DFT results

clean Si(111)-(2×2) adatom reconstruction, reaction Si2H6(g) → SiH3* + SiH3* (dissociative adsorption; SiH3 goes to the Si adatom and SiH3 to the Si rest atom) at an adatom and the nearest rest atom (bare Si and bare Si), slab model with a 1.54 nm² lateral cell | rev-vdW-DF2//r2SCAN+rVV10 (remark: not checked against measurements) | adsorption energy before reaction (negative if bound): -0.39 eV | energy of reaction, from isolated reactants to product: -1.97 eV
otherwise hydrogen-covered (0001) face of 4H-SiC with bilayer steps, reaction B(CH3)3(g) → B(CH3)2* + CH3* (dissociative adsorption; B(CH3)2 goes to the C atom and CH3 to the Si atom) at an atom of a step's edge and a top atom bonded to it (bare C and bare Si), slab model with a 2.62 nm² lateral cell | RPBE//r2SCAN+rVV10 (remark: not checked against measurements) | adsorption energy before reaction (negative if bound): 0.28 eV | energy of reaction, from isolated reactants to product: -1.14 eV
α-cristobalite SiO2(101) with 4.9 Q3 silanols (single Si-OH) per nm², reaction Hf-O-H* + Ti(OMe)4 → Hf-O-Ti(OMe)3* + MeOH (next cycle's ligand exchange; following O-H* + HfCl4 → O-HfCl3* + HCl and then O-HfCl3* + H2O → O-HfCl2(OH)* + HCl and then O-HfCl2(OH)* + H2O → O-HfCl(OH)2* + HCl and then O-HfCl(OH)2* + H2O → O-Hf(OH)3* + HCl; the grafted Hf is bonded to one O and one OH of the surface), slab model with a 1.63 nm² lateral cell | ωB97M-V//r2SCAN+rVV10 (remark: not checked against measurements) | adsorption energy before reaction (negative if bound): -2.15 eV | reaction energy ΔE, separated reactants → separated products: -0.94 eV | ΔE_rxn from the separated reactants to the adsorbed products, prior to desorption: -2.02 eV | desorption energy of the volatile product: 1.08 eV
hydroxylated m-ZrO2(001), OH_br density = 7.5 nm⁻² (br = bridging), reaction O-H* + Hf(NMe2)4 → O-Hf(NMe2)3* + HNMe2 (first ligand exchange), slab model with a 1.07 nm² lateral cell | HSE06-D3(BJ)//r2SCAN+rVV10 (remark: not checked against measurements; crowded by its periodic images) | adsorption energy before reaction (negative if bound): -2.36 eV
otherwise hydrogen-covered silicon (001)-(2×1) surface, reaction SiH2Cl2(g) → SiH2Cl* + Cl* (dissociative adsorption) at neighbouring atoms of two dimers in one row (bare Ge and bare Ge), slab model with a 2.36 nm² lateral cell | r2SCAN+rVV10 (remark: not checked against measurements) | adsorption energy before reaction (negative if bound): -0.41 eV | energy of reaction, from isolated reactants to product: -1.76 eV
fivefold-coordinated site on GaF3(01-12), ligand transfer F* + AlCl(CH3)2 → CH3* + AlFCl(CH3), which hands CH3 to a top Ga atom (originally bonded to 5 F), periodic surface cell, 2.01 nm² in area | RPBE//r2SCAN+rVV10 (remark: not checked against measurements) | adsorption energy before reaction (negative if bound): -1.06 eV | overall reaction energy, separated reactants to separated products: -0.31 eV | ΔE_rxn (separated reactants → adsorbed products, before desorption): -1.03 eV | energy to desorb the gaseous product: 0.71 eV
hydrogen-terminated AlN(000-1) surface, reaction SiH4(g) + H* → SiH3* + H2(g) (exchange with a surface group; the molecule's H atom bonds to the surface group's H atom, and the rest of the molecule stays on the surface) at a surface N atom, θ(H) = 3/4, in-plane cell area 1.00 nm² | HSE06-D3(BJ)//r2SCAN+rVV10 (remark: not checked against measurements) | adsorption energy before reaction (negative if bound): -0.51 eV | reaction energy ΔE, separated reactants → separated products: -0.39 eV | ΔE_rxn from the separated reactants to the adsorbed products, prior to desorption: -0.52 eV | desorption energy of the volatile product: 0.13 eV
clean Si(001)-2×1, with one Sn atom just under the site, reaction SiH4(g) → SiH3* + H* (dissociative adsorption) at the two atoms of one dimer (bare Si and bare Si), 2.36 nm² cell | RPBE//r2SCAN+rVV10 (remark: not checked against measurements) | adsorption energy before reaction (negative if bound): 0.03 eV | energy of reaction, from isolated reactants to product: -1.66 eV